Computed values

Q: What does DFT-r2SCAN give for Ni5Ge (space group Cmmm)?
A: The real part of the dielectric function at 633 nm is -10 and the imaginary part of the dielectric function at 633 nm is 23.

Task: estimate the DFT-r2SCAN result for BaIrO3 (space group Cmcm).
Answer: occupation n_5p per Ba atom 5.8, occupied Ba 5p band center relative to the Fermi level -12.17 eV, occupation n_5d per Ir atom 6.7, occupied Ir 5d band center relative to the Fermi level -3.56 eV, occupation n_2p per O atom 4.9 and occupied O 2p band center relative to the Fermi level -4.17 eV

Task: estimate the DFT-r2SCAN result for tetragonal Y2Cu2Ag (space group P4/mbm).
Answer: real part of the dielectric function at 633 nm -8.5 and imaginary part of the dielectric function at 633 nm 10

Q: What does DFT-r2SCAN give for tetragonal TiNb2Ga4 (space group I4/mmm)?
A: The imaginary part of the interband dielectric function at 3 eV is 18 and the imaginary part of the interband dielectric function at 5 eV is 11.